When rhombohedral Os3RuTi4 [#166] is calculated with r²SCAN, the calculated electronic band gap is 0.00 eV. We ran r²SCAN on the (107) face of orthorhombic Be8YbAs2P4 [#71] and found that its ionisation energy is 3.57 eV. We ran HSE06 with spin-orbit coupling where it matters, over all directions on rhombohedral Ga2CaSi2As4 [#166] (carriers: electrons) and found that its electron band mass is 0.29 m0. We ran Boltzmann equation in r²SCAN on hexagonal NiRaO3 [#194] (temperature: 300) and found that its average lattice thermal conductivity at 300 K from the Boltzmann transport equation with r2SCAN is 21.84 W m⁻¹ K⁻¹, its minimum over directions of the r2SCAN lattice thermal conductivity (LTC) at 300 K is 3.37 W m⁻¹ K⁻¹, its lattice thermal conductivity anisotropy κ_max/κ_min at 300 K (r2SCAN) is 17.4, its r2SCAN average phonon linewidth-to-frequency ratio at 300 K is 1.2 % and its coherence fraction κC/(κP + κC) at 300 K from r2SCAN BTE calculations is 0.81 %. When rhombohedral LaInB2O6 [#148] is calculated with r²SCAN, the volume per atom is 12.1 Å^3/atom. We ran r²SCAN on tetragonal CdAs2 [#98] (temperature: 300) and found that its κL along the highest-κ direction at 300 K (r2SCAN, BTE) is 4.97 W m⁻¹ K⁻¹, its isotope-pure κph at T = 300 K, averaged over directions (BTE, r2SCAN) is 3.43 W m⁻¹ K⁻¹, its τ_4ph⁻¹/τ_tot⁻¹ for heat-carrying modes (r2SCAN-BTE, T = 300 K) is 9.5 %, its Λ50 at 300 K (phonon BTE, r2SCAN) is 59.7 nm, its κ_lat along the a axis at 300 K from the phonon Boltzmann equation in r2SCAN is 2.63 W m⁻¹ K⁻¹ and its lattice thermal conductivity along the b axis at 300 K (BTE, r2SCAN) is 2.63 W m⁻¹ K⁻¹. When triclinic SrMnC2O6 [#2] is calculated with r²SCAN+U, with HSE06's ε∞, the εs is 9.9. We ran r²SCAN on hexagonal InMg3B4 [#187] (spin-orbit: if heavy) and found that its logarithmic moment ω_log of the Eliashberg spectral function at the r2SCAN level, after any spin-orbit correction is 24.5 meV, its London magnetic penetration depth of the defect-free crystal (r2SCAN plus any SOC correction) is 41 nm, its clean-limit coherence length (r2SCAN, with any SOC correction) is 3000 nm, its relative width of the superconducting gap distribution on the Fermi surface in r2SCAN, with any spin-orbit coupling correction is 521 % and its λ⟨ω²⟩ (r2SCAN, with any SOC correction) is 1001 meV². We ran r²SCAN on tetragonal Ir3Co2Fe3 [#99] and found that its net spin moment is 2.06 μ_B/atom. We ran r²SCAN on CaRhAl4As2 [R-3m] and found that its calculated electronic band gap is 0.00 eV. We ran HSE on orthorhombic TcI3 [#59] and found that its calculated electronic band gap is 1.42 eV. When Hf7SiO16 [P1] is calculated with r²SCAN+rVV10, the bulk elastic modulus is 190 GPa. When the (10-12) face of hexagonal Nb4ScB6P2 [#187] is calculated with r²SCAN, the surface energy is 2.65 J m⁻². We ran r²SCAN on orthorhombic SnAl2O5 [#63] and found that its calculated electronic band gap is 4.05 eV. When hexagonal Ga3O3N [#176] is calculated with HSE, the net spin moment is 0.00 μ_B/atom. We ran r²SCAN on rhombohedral Fe7Mn6 [#166] and found that its elastic shear modulus is 83 GPa and its Young's modulus E is 202 GPa.